Calculated properties

DFT-HSE06 gives P on Si's site with added H near the interface of nitrided SiO2 on the polar faces of 4H-SiC (3.3 Å into the 4H-SiC from interface 1, the Si face, (0001), of 4H-SiC against nitrided SiO2) (remark: one site in one model; the passivant doesn't stay bonded at the defect; not checked against measurements) a binding energy of H (positive for bound) referenced to the H interstitial 4.9 Å deep in 4H-SiC, EF at midgap of 4H-SiC of 0.66 eV and a binding energy (bound if positive) versus interstitial H at a depth of 4.9 Å in 4H-SiC, Fermi energy at the CBM of 4H-SiC of 0.94 eV.